Computed values

Calculations on a (100) slab of LaRu2Ge2 in I4/mmm (8.5 Å film) with r2SCAN yield a work function of 4.13 eV.

Calculations on a (10-10) slab of WNi2 in P6/mmm (14.0 Å film) with HSE06 yield a work function of 4.85 eV.

With PBEsol, we obtain for a (11-20)-oriented film of ruthenium monoboride (about 7 Å thick, with Os for the outermost Ru) a mean distance to the nearest neighbour of 2.104 Å, a height between the outermost atoms of 5.547 Å and a distance from a replaced site to the nearest atom of the rest of the film of 2.043 Å.

With PBEsol, we obtain for Hg3SSe2 in Cc a shear modulus (Hill average) of 14.68 GPa, a Young's modulus (Hill average) of 40.40 GPa, a Poisson's ratio (Hill average) of 0.376, a longitudinal speed of sound in a polycrystal of 3.050 km/s, a transverse speed of sound in a polycrystal of 1.360 km/s and an elastic Debye temperature of 151.2 K.

Calculations on RuCu2Al3 in P4/mmm with BEEF-vdW yield a computed band gap of 0.00 eV.

With rev-vdW-DF2, we obtain for a two-dimensional structure of TlCuSe in P4/nmm (2 layers) an electron affinity of 3.02 eV.

With r²SCAN+SOC, we obtain for a neutral copper monovacancy (VCu) (next to 12 Cu) in Cu7Ge in Fm-3m (32-atom cell) a density of states within about 0.4 eV of the Fermi level of 0.270 states/eV per atom.

Calculations on a neutral copper monovacancy (VCu) in TaNb4Cu4Si4 in I4/m (26-atom cell) with HSE06 yield a density of states within about 0.4 eV of the Fermi level of 0.269 states/eV per atom.

With PBEsol, we obtain for a (10-11) film of Ta7Cr6 (about 8 Å thick, with Fe for the outermost Cr) a magnetic moment of 0.18 μB/atom.

With HSE06, we obtain for a (11-20) slab of Y2SiSe in R-3m (8.1 Å film) a computed band gap of 0.00 eV.

With LDA, we obtain for nitrogen on the oxygen site (NO) (next to 2 Ir) in Ba3CaIr2O9 in P-3m1 (11.1% N) a density of states within about 0.4 eV of the Fermi level of 0.281 states/eV per atom, a net spin moment of the cell of 0.001 μB and a largest spin moment on one atom of 0.000 μB.

With PBEsol+DMFT, we obtain for a (001)-oriented film of Co2Pt (about 11 Å thick, with Rh for the outermost Co) a largest lasting moment of a d shell in the paramagnet of 1.054 μB, a largest instantaneous moment of a d shell of 1.722 μB and a mass enhancement of the quasiparticles of 2.310.

With rVV10, we obtain for a neutral Zr interstitial in LiZrMn2Se6 in P-3m1 (30-atom cell) a density of states within about 0.4 eV of the Fermi level of 0.583 states/eV per atom, a spin polarisation near the Fermi level of 6.03 %, a net spin moment of the cell of 20.77 μB and a largest spin moment on one atom of 3.945 μB.

Calculations on Ir substituting for Co (site 4 of 5) in RuCo5 in P-3m1 (3.33% Ir) with r2SCAN yield a lattice constant a of 2.555 Å, a lattice constant c of 24.28 Å, a mean distance from the doped site to its 12 nearest neighbours of 2.545 Å and a change in volume per atom of 0.864 %.

With HSE06, we obtain for a (110) slab of gallium-III (10.0 Å film) (remark: doubtful: it includes the strain energy of another functional's geometry) a surface energy of 0.58 J/m2. In experiments on Ga (Cmce), the mean surface energy is 0.77 J/m² (293 K).

Calculations on gallium on the aluminum site (GaAl) in Sr3Al2As4 in C2/c (1 in 8) with PET-OMat-S (machine-learned potential) yield a substitution energy of 0.45 eV.

Calculations on the (100) surface of ZrWCoSi2 in I-4m2 (7.5 Å film) with PBEsol yield a mean distance to the nearest neighbour of 2.440 Å, a distance between the film's outermost nuclei of 6.102 Å and a shortest distance between two atoms of 2.307 Å.

With HSE06, we obtain for TiSn3O8 in Immm a mean distance from Ti to its 6 nearest neighbours of 1.975 Å.

Calculations on the (110) surface of Hf2Pt3Pd in P4mm (4.8 Å film) with HSE12s (remark: doubtful: it includes the strain energy of another functional's geometry) yield a surface energy of 1.57 J/m2.

With LDA, we obtain for a (110) slab of BaRu2O8 in C2/m (9.4 Å film) (remark: doubtful: it includes the strain energy of another functional's geometry) a surface energy of 0.23 J/m2.

With rev-vdW-DF2, we obtain for the (001) surface of TaPt in Pmma (14.9 Å film) a density of states within about 0.2 eV of the Fermi level of 0.839 states/eV per atom.

Calculations on tantalum on the tin site (TaSn) (site 4 of 4) in Sn4S6SeTe in P3m1 (1 in 16) with LDA (remark: doubtful: it includes the strain energy of another functional's geometry) yield a substitution energy of -1.37 eV.

Calculations on IrCo5 in P-62m with r2SCAN yield a formation energy of -0.01 eV/atom.

Calculations on the (100) surface of Pt5Sn in C2/m (12.5 Å film) with HSE06 yield a computed band gap of 0.00 eV.